Compound & Space group & System & Theory & Remark & Result \\
\hline
ZnIn$_{4}$N$_{4}$S & R3m & - & DFT-r2SCAN & without LO-TO splitting & top optical phonon 598 cm-1 \\
YAgZnAl$_{2}$ & I4mm & at the lattice parameters of YCuZnAl$_{2}$ & HSE12s & - & density of states within about 0.2 eV of the Fermi level 0.336 states/eV per atom \\